When CoGa6Ir5 (#65) is calculated with DFT-r2SCAN, the maximum ρλ over the transport axes is 20.4 ×10⁻¹⁶ Ω m² and the spin polarization of the current is -8 %.
When Ge3Mn2RuSc3 (#38) is calculated with DFT-r2SCAN, the maximum ρλ over the transport axes is 124 ×10⁻¹⁶ Ω m².
We ran DFT-r2SCAN on HfRh (#71) and found that its maximum ρλ over the transport axes is 34.9 ×10⁻¹⁶ Ω m².
We ran DFT-r2SCAN on La2CoNi3P4 (P-4m2) and found that its maximum ρλ over the transport axes is 43.9 ×10⁻¹⁶ Ω m² and its spin polarization of the current is 28 %.
When MnSiTi (#62) is calculated with DFT-r2SCAN, the maximum ρλ over the transport axes is 107 ×10⁻¹⁶ Ω m².
When Ag2Ba5Zn5 (#12) is calculated with DFT-r2SCAN, the maximum ρλ over the transport axes is 31.7 ×10⁻¹⁶ Ω m².
We ran r²SCAN+rVV10 on Ba2PdS3 (#71) and found that its maximum ρλ over the transport axes is 560 ×10⁻¹⁶ Ω m².
When Au3InY2 (#69) is calculated with DFT-r2SCAN, the maximum ρλ over the transport axes is 19.6 ×10⁻¹⁶ Ω m².
When HfSb3Sc2 (#139) is calculated with r²SCAN+rVV10, the maximum ρλ over the transport axes is 21.9 ×10⁻¹⁶ Ω m².
We ran DFT-r2SCAN on Ba4CeIr3O12 (#12) and found that its maximum ρλ over the transport axes is 79.2 ×10⁻¹⁶ Ω m² and its spin polarization of the current is -57 %.
When Cr2V5W2 (#2) is calculated with DFT-r2SCAN, the maximum ρλ over the transport axes is 14.4 ×10⁻¹⁶ Ω m².
When Cu3Pd3Pt (#148) is calculated with DFT-r2SCAN, the maximum ρλ over the transport axes is 15.8 ×10⁻¹⁶ Ω m².